According to DFT-PBE, SrSiF6 (space group I4/m) has a formation energy per atom of -3.50 eV atom⁻¹.

According to DFT-PBE, Zr2Be (space group I4/mmm) has a formation energy per atom of 0.00 eV atom⁻¹.

At the DFT-r2SCAN level, SnSi3S8 (space group P-4) shows a formation energy per atom of -0.66 eV atom⁻¹.

At the HSEsol level, RaBaTi2Se6 (space group P3m1) shows a formation energy per atom of -1.71 eV atom⁻¹.

At the DFT-r2SCAN level, Na2HfF6 (space group P-62m) shows a formation energy per atom of -3.64 eV atom⁻¹.

At the r²SCAN+rVV10 level, Ag2Pb3Se4 (space group R-3m) shows a formation energy per atom of -0.47 eV atom⁻¹.

At the r²SCAN+D3 level, Br (space group Fm-3m) shows a formation energy per atom of 0.68 eV atom⁻¹.

According to DFT-r2SCAN, Na2PtIn (space group F-43m) has a formation energy per atom of -0.31 eV atom⁻¹.

At the r²SCAN+rVV10 level, SiF3 (space group P2_1/c) shows a formation energy per atom of -3.12 eV atom⁻¹.

At the r²SCAN+U level, Li2MnFeO4 (space group P-421m) shows a formation energy per atom of -1.98 eV atom⁻¹.

According to DFT-r2SCAN, SrY4Ge3 (space group P-6c2) has a formation energy per atom of -0.84 eV atom⁻¹.

According to DFT-r2SCAN, Os2SiB2 (space group Cmmm) has a formation energy per atom of 0.21 eV atom⁻¹.